Within r²SCAN, TaMo2 (I4/mmm) is found to have a bulk modulus K of 253 GPa. Within r²SCAN, Ni3Si (Pmmn, no. 59) is found to have a Ni 3d electron count per atom (filled states) of 8.9, a centre of gravity of the occupied Ni 3d states with respect to the Fermi energy of -2.16 eV, a Si 3p electron count per atom (filled states) of 3.1 and a centre of gravity of the occupied Si 3p states with respect to the Fermi energy of -5.03 eV. Within r²SCAN, CaPbAc2O6 (P2_1/c, no. 14) is found to have a Pb 6s electron count per atom (filled states) of 0.8, a mean energy of the filled lead 6s states measured from the valence band edge of -6.51 eV, a Pb 6p electron count per atom (filled states) of 0.9, a mean energy of the filled lead 6p states measured from the valence band edge of -2.96 eV, an Ac 6d electron count per atom (filled states) of 1.1 and a mean energy of the filled actinium 6d states measured from the valence band edge of -1.91 eV. Ca4IrPd (C2/c, no. 15) was studied in r²SCAN, where its spectral extent of optical hyperbolicity equals 0.00 eV and its interband ε2 averaged over 800–2500 nm equals 32. Within r²SCAN + spin-orbit coupling, Rb3KIn2Br6 (C2/m) is found to have a r2SCAN gap with SOC of 3.16 eV. Within r²SCAN+rVV10, C15H12BrNO (P2_1, no. 4) is found to have an electron effective mass of 14.00 m₀. ghiaraite (CaCl2·4H2O) was studied in r²SCAN+rVV10, where its elastic tensor component C44 equals 17.9 GPa, its elastic tensor component C55 equals 11.6 GPa, its elastic tensor component C66 equals 12.4 GPa, its elastic tensor component C14 equals 2.3 GPa, its elastic tensor component C15 equals 6.5 GPa and its elastic tensor component C16 equals 5.9 GPa. Within r²SCAN+rVV10, Na3La2NpSe6 (C2/m, no. 12) is found to have an E(VB) − E(VB−1) in the spin channel of the valence-band maximum of 0.00 eV. Within r²SCAN+rVV10 shifted to the HSE06 gap, MgHg3Te4 (Pmn2_1, no. 31) is found to have a refractive index in the long-wavelength limit of 3.02, an ε_inf of 9.13, a 589 nm refractive index of 3.33, a long-wavelength Δn of 0.013, a birefringence at 589 nm of 0.064 and a threshold energy for direct absorption of 1 per micrometer of 0.89 eV. Within r²SCAN shifted to the HSE06 gap, KSnPS4 (P2_1/c, no. 14) is found to have a computed E_onset − Eg of 0.13 eV, a threshold energy for direct absorption of 10 per micrometer of 3.06 eV, an α_direct at λ = 589 nm of 0.00 per μm and a photovoltaic efficiency limit of a 0.5 μm film from direct optical transitions of 8.9 %. MnSb4S7 (C2/m, no. 12) was studied in r²SCAN+rVV10, where its Vzz(Mn) equals -4.98 ×10²¹ V/m², its manganese electric field gradient (EFG) asymmetry parameter equals 0.09, its absolute value of eQV_zz/h at the manganese nucleus equals 39.7 MHz and its max. NQR freq. (Mn) equals 11.9 MHz. CoIn5 (I4/mcm) was studied in r²SCAN, where its largest local spin moment inside an integration sphere equals 1.07 Bohr magnetons. BaSr2InN (P4/mmm, no. 123) was studied in r²SCAN+rVV10, where its formation enthalpy equals -0.60 eV per atom. MnBe2 (P6_3/mmc, no. 194) was studied in r²SCAN, where its intensity reflection coefficient at 450 nm equals 50 %, its intensity reflection coefficient at 550 nm equals 52 %, its intensity reflection coefficient at 633 nm equals 54 % and its intensity reflection coefficient at 650 nm equals 55 %. Within r²SCAN, YPt2O4 (I4_1/a, no. 88) is found to have a Vzz(Y) of 5.16 ×10²¹ V/m², an yttrium electric field gradient (EFG) asymmetry parameter of 0.00, a Vzz(O) of -10.3 ×10²¹ V/m², an oxygen electric field gradient (EFG) asymmetry parameter of 0.57, an absolute value of eQV_zz/h at the oxygen nucleus of 6.40 MHz and a max. NQR freq. (O) of 1.82 MHz. Within r²SCAN, Ra4Au (Pm-3m, no. 221) is found to have a real part of the dielectric function at 633 nm of -6.4 and an optical dielectric constant (imaginary part, 633 nm) of 11.